Task: estimate the PBE result for B₄Sb₂AsP (P4̄2m).
Answer: hole effective mass mh* harmonically averaged over directions 0.265 m_0, VRH shear modulus G 104.1 GPa, modulus of elasticity (Hill average) 241.2 GPa, elastic stiffness constant C11 224.5 GPa and elastic stiffness constant C12 63.00 GPa

Task: estimate the revPBE result for Zn₃Cs₂N₂S (P6/mmm).
Answer: hole effective mass mh* harmonically averaged over directions 1.165 m_0

Task: estimate the PBE+D3(BJ) result for Sr2OSe (R-3m).
Answer: hole effective mass mh* harmonically averaged over directions 0.511 m_0

Task: estimate the PBE result for alpha-Zn3P2 (P42/nmc) (-3% uniaxial strain along [110], other dimensions held) (remark: doubtful: the gap is so narrow that the bands may be inverted).
Answer: hole effective mass mh* harmonically averaged over directions 0.192 m_0

Task: estimate the LDA result for potassium hexabromoselenate (K₂SeBr₆) (Fm3̄m) (-2% [110] uniaxial strain) (remark: doubtful).
Answer: hole effective mass mh* harmonically averaged over directions 0.784 m_0

Q: What does mBJ give for Sn₃SiO₈ (C2/m)?
A: The hole effective mass mh* harmonically averaged over directions is 1.948 m_0.

Task: estimate the r2SCAN result for La2ScAlO6 (I4/m) (-0.8% biaxial strain in the (001) plane).
Answer: hole effective mass mh* harmonically averaged over directions 1.071 m_0, ΔE vs. the undeformed cell 1.789 meV/atom and mean in-plane stress σ∥ (positive = tensile) -2.712 GPa

Q: What does r2SCAN+D4 give for KCsTe (F4̄3m) (remark: doubtful)?
A: The hole effective mass mh* harmonically averaged over directions is 2.203 m_0.